r2SCAN predicts that an O monovacancy neighboring Y replacing Al in sapphire (aluminium oxide) (in its lowest form at each charge) (remark: the supercell may bias an open shell's anisotropy; not checked against measurements) has a gradient of formation energy against tensile biaxial strain, (001) plane, charge +1, p-type limit (E_F at VBM) of -249 meV/%, a dE_f/dε for uniaxial stress ∥ [100] (ε > 0 in tension, q = +1, E_F = E_VBM, min. over orientations) of -104 meV/% and a maximum strain derivative of the defect formation energy over orientations, uniaxial tension along [100], charge state +1, Fermi level at the VBM of -65 meV/%.
DD-r2SCAN gives S on O's site next to interstitial Cu in monoclinic HfO2 in P21/c (in its lowest form at each charge) (remark: the supercell may bias an open shell's anisotropy; not checked against measurements) a gradient of formation energy against tensile biaxial strain, (001) plane, charge +2, p-type limit (E_F at VBM) of -350 meV/% and a strain derivative of the defect formation energy under uniaxial tension along [100], charge state +2, Fermi level at the VBM of -33 meV/%.
HSE06 predicts that Mg replacing Si neighboring B replacing Si in alpha-quartz silicon dioxide (in its lowest form at each charge) (remark: the supercell may bias an open shell's anisotropy; not checked against measurements) has a gradient of formation energy against tensile biaxial strain, (001) plane, charge -2, p-type limit (E_F at VBM) of -32 meV/%, a dE_f/dε for uniaxial stress ∥ [100] (ε > 0 in tension, q = -2, E_F = E_VBM, min. over orientations) of -46 meV/% and a maximum strain derivative of the defect formation energy over orientations, uniaxial tension along [100], charge state -2, Fermi level at the VBM of 29 meV/%.